First-principles data

A full inhibitor layer of benzotriazole (bound by benzotriazole + OH* → C6H4N3* + H2O) on amorphous HfO2 with 6.7 OH/nm² (1.19 nm² surface unit cell, packing density 4.2 molecules/nm²) was studied in optB88-vdW//r²SCAN+rVV10 (remark: r2SCAN+rVV10 missed its lab check on layers' densities and losses; one patch of a glass that a learned potential made), where its reaction energy per molecule, averaged over the layer equals -0.50 eV and its ΔEr of re-attaching the weakest-held molecule equals -0.27 eV.
Os on Cu's site at the extrinsic stacking fault on (111) in Cu (copper) (space group Fm-3m) was studied in RPBE on r²SCAN geometries (remark: not checked against measurements), where its ΔE_seg (site adjacent to the fault plane, nearest position, negative = segregation favored) equals 0.035 eV and its ΔE_seg (most favorable site near the fault, negative = segregation favored) equals 0.013 eV.
gaseous Mg(dmae)2 (dmae: 2-dimethylaminoethoxo) was studied in PBE0-D3(BJ), where its dipole moment of the molecule, μ equals 4.44 D, its HOMO eigenvalue equals -6.09 eV, its calculated energy difference between the LUMO and the HOMO equals 5.69 eV, its E_ZPE equals 759.6 kJ/mol, its absolute entropy at 298 K (standard state) equals 515 J/(mol K) and its calculated harmonic wavenumber of the strongest IR absorption band equals 1165 cm-1.
Within r²SCAN with semicore states, an O atom (bonded to 1 Ga and 3 Zn at 1.92 to 2.08 Å) in amorphous Ga-Zn oxide (Ga:Zn = 1:5) (defect-free, quenched sample 1) (remark: such values missed their lab check; a learned potential made the glass) is found to have a ¹⁷O quadrupole coupling C_Q (eQV_zz/h) of 2.07 MHz.
Within r²SCAN-D4//ωB97X-D3(BJ), the gas-phase ion-pair formation e⁻ + SiH(NHtBu)2 → SiH(NHtBu)⁻ + NHtBu⁺ (rearranged) + e⁻ (remark: not checked against measurements) is found to have a minimum energy thermochemically required for the reaction at 0 K of 7.37 eV.
Within HSE06 on r²SCAN geometries, a Zn atom (bonded to 4 O; 3.61 Å from the defect) at an O vacancy holding one H (charge +1; as H on metal; the missing O was bonded to 4 In; nearest metals In at 1.9 Å, In at 2.3 Å, In at 2.3 Å, In at 2.4 Å and In at 3.8 Å) in amorphous In-Ga-Zn oxide (In:Ga:Zn = 5:1:6) (remark: such values missed their lab check; a learned potential made the glass) is found to have a ⁶⁷Zn quadrupolar coupling constant C_Q of -21.9 MHz.
Within r²SCAN + SOC, anti-ThCr2Si2-type La2BiO2 (r2SCAN-optimized geometry) is found to have an areal ballistic conductance for transport normal to the (001) plane of 0.0185 ×10¹⁵ S/m², an areal ballistic conductance for transport normal to the (100) plane of 0.242 ×10¹⁵ S/m², an areal ballistic conductance for transport normal to the (110) plane of 0.306 ×10¹⁵ S/m², an areal ballistic conductance for transport normal to the (101) plane of 0.233 ×10¹⁵ S/m² and an areal ballistic conductance for transport normal to the (111) plane of 0.300 ×10¹⁵ S/m².
wurtzite-type ZnO with magnesium substituted on 66.7% of the cation sites ((0001) film, +1% biaxial strain, one Mg32Zn16O48 SQS, lowest-barrier unconstrained switching path found, 48 f.u.) was studied in DFT (PBEsol) (remark: not checked against measurements), where its ferroelectric switching barrier equals 48.3 meV per formula unit.